First-principles data

Q: What does r2SCAN meta-GGA give for an O atom (bonded to 2 In and 1 Ga; 2.95 Å from the defect) at an O vacancy (charge +2; the missing O was bonded to 1 In, 2 Ga and 1 Zn; nearest metals In at 2.2 Å, Zn at 2.4 Å, Ga at 2.5 Å, Ga at 2.8 Å and In at 3.1 Å) in amorphous InGaZnO4 (cooled at 3 K/ps) (remark: such values missed their lab check; a learned potential made the glass)?
A: The ¹⁷O C_Q is 2.82 MHz and the asymmetry η$_Q$ of the quadrupole coupling tensor is 0.36.